Calculated properties

tetragonal B₄NiY (space group I4/mmm) / DFT (r2SCAN) / magnetization M: 0.00 μB/atom
trigonal AlBiO₆Te (space group P-31c) / r²SCAN+rVV10 / magnetization M: 0.00 μB/atom
Zn3Al2Te6 (space group R3) / DFT (r2SCAN) / magnetization M: 0.00 μB/atom
fcc thorium / DFT (r2SCAN) / magnetization M: 0.00 μB/atom
tetragonal Te₂Zr₃ (space group I4/mmm) / r²SCAN+D4 / magnetization M: 0.00 μB/atom
Sc3Sb2Te (space group I4/mmm) / DFT (r2SCAN) / magnetization M: 0.00 μB/atom
Ru2SeS3 (space group R-3) / r²SCAN+rVV10 / magnetization M: 0.00 μB/atom
orthorhombic MoN₂Zr (space group Pnma) / DFT (r2SCAN) / magnetization M: 0.00 μB/atom